complex of a Ga vacancy and 2 added H near the a-HfO2/a-InGa3Zn2O8 interface, 3.0 Å into the amorphous InGa3Zn2O8 from interface 1 by DFT-r2SCAN (remark: one site in one model; the defect moves or rebonds away from this site; includes a wider rearrangement of the stack; the passivant doesn't stay bonded at the defect; an unsure charge correction; not checked against measurements) → binding energy (positive if bound) relative to 2 separate atoms of interstitial H 4.9 Å into the amorphous InGa3Zn2O8 (Fermi level at the VBM of amorphous InGa3Zn2O8) 0.08 eV